DFT results

formula & system & theory & remark & ²⁷Al isotropic hyperfine coupling constant [MHz] & ²⁷Al dipolar hyperfine coupling b (A_∥ = a_iso + 2b) [MHz] \\
\hline
wurtzite AlN & H in an interstitial position complexed with Al-site Mg, charge -1, spin 1/2, about Cs symmetry, nucleus: Al with 4 N at 1.87 to 1.90 Å, 4.0 Å from the atom with the most spin & PBEsol on HSE06 geometries & this charge is never the stable one; the isotropic part lacks core polarization & 30.6 & 2.36 \\